gaseous CoMe(CO)2, name: dicarbonyl(methyl)cobalt / binary-encounter-Bethe (BEB) theory on G0W0 levels//ωB97X-D3(BJ) (remark: not checked against measurements) / total electron-impact ionization cross section at 70 eV: 13.1 Å² / total electron-impact ionization cross section at 100 eV: 13.4 Å² / total electron-impact ionization cross section at 200 eV: 11.6 Å² / total electron-impact ionization cross section at 500 eV: 7.46 Å² / total electron-impact ionization cross section at 1000 eV: 4.71 Å²
gaseous V(OMe)4, name: tetramethoxovanadium / binary-encounter-Bethe (BEB) theory on G0W0 levels//ωB97X-D3(BJ) (remark: not checked against measurements) / total electron-impact ionization cross section at 70 eV: 23.3 Å² / total electron-impact ionization cross section at 100 eV: 23.3 Å² / total electron-impact ionization cross section at 200 eV: 19.3 Å² / total electron-impact ionization cross section at 500 eV: 11.8 Å² / total electron-impact ionization cross section at 1000 eV: 7.25 Å²
gaseous MnH(CO)5, name: pentacarbonylhydridomanganese / binary-encounter-Bethe (BEB) theory on G0W0 levels//ωB97X-D3(BJ) (remark: not checked against measurements) / total electron-impact ionization cross section at 70 eV: 18.4 Å² / total electron-impact ionization cross section at 100 eV: 19.0 Å² / total electron-impact ionization cross section at 200 eV: 16.5 Å² / total electron-impact ionization cross section at 500 eV: 10.5 Å² / total electron-impact ionization cross section at 1000 eV: 6.58 Å²
gaseous PtCl2(PMe3), name: dichloro(trimethylphosphine)platinum / binary-encounter-Bethe (BEB) theory on G0W0 levels//ωB97X-D3(BJ) (remark: not checked against measurements) / total electron-impact ionization cross section at 70 eV: 27.7 Å² / total electron-impact ionization cross section at 100 eV: 26.5 Å² / total electron-impact ionization cross section at 200 eV: 20.7 Å² / total electron-impact ionization cross section at 500 eV: 12.0 Å² / total electron-impact ionization cross section at 1000 eV: 7.20 Å²
gaseous InH3(py), name: trihydrido(pyridine)indium / binary-encounter-Bethe (BEB) theory on G0W0 levels//ωB97X-D3(BJ) (remark: not checked against measurements) / total electron-impact ionization cross section at 70 eV: 18.7 Å² / total electron-impact ionization cross section at 100 eV: 18.2 Å² / total electron-impact ionization cross section at 200 eV: 14.6 Å² / total electron-impact ionization cross section at 500 eV: 8.72 Å² / total electron-impact ionization cross section at 1000 eV: 5.35 Å²
gaseous SnH2(NH2)2, name: diamidodihydridotin / binary-encounter-Bethe (BEB) theory on G0W0 levels//ωB97X-D3(BJ) (remark: not checked against measurements) / total electron-impact ionization cross section at 70 eV: 10.5 Å² / total electron-impact ionization cross section at 100 eV: 10.1 Å² / total electron-impact ionization cross section at 200 eV: 7.79 Å² / total electron-impact ionization cross section at 500 eV: 4.49 Å² / total electron-impact ionization cross section at 1000 eV: 2.70 Å²
gaseous Zr(GeH3)(NMe2)3, name: tris(dimethylamido)(germyl)zirconium / binary-encounter-Bethe (BEB) theory on G0W0 levels//ωB97X-D3(BJ) (remark: not checked against measurements) / total electron-impact ionization cross section at 70 eV: 36.7 Å² / total electron-impact ionization cross section at 100 eV: 35.2 Å² / total electron-impact ionization cross section at 200 eV: 27.3 Å² / total electron-impact ionization cross section at 500 eV: 15.8 Å² / total electron-impact ionization cross section at 1000 eV: 9.52 Å²
gaseous VO(NH2)2, name: diamidooxovanadium / binary-encounter-Bethe (BEB) theory on G0W0 levels//ωB97X-D3(BJ) (remark: not checked against measurements) / total electron-impact ionization cross section at 70 eV: 11.0 Å² / total electron-impact ionization cross section at 100 eV: 11.0 Å² / total electron-impact ionization cross section at 200 eV: 9.21 Å² / total electron-impact ionization cross section at 500 eV: 5.66 Å² / total electron-impact ionization cross section at 1000 eV: 3.49 Å²